First-principles data

At the r2SCAN meta-GGA level, the recoil ejection of Cl from the surface of initially bare W(110), then modified (added Cl: 3.5 per nm²) (kick along the outward normal to the Cl atom, which has 3 Cl-W bonds to the surface and is outermost, 0.85 nm² cell at 0 K) shows a mean length of its Cl-W bonds to the surface (before the kick) of 2.56 Å, a q(Cl) of the kicked atom (Bader partitioning, before recoil) of -0.60 e and an average Bader charge on the bonded W neighbours prior to recoil of 0.13 e.